r²SCAN+SOC gives a (100) slab of SrCa2Ga2 (I4/mmm) (7.3-Å-thick slab) (remark: doubtful: it includes the strain energy of another functional's geometry) a surface energy of 0.59 J/m2.